We ran PBEsol on pyrochlore Lu2Ti2O7 (Fd-3m) (-1% strain applied along the [001] axis) and found that its volume per atom is 11.2 Å^3/atom.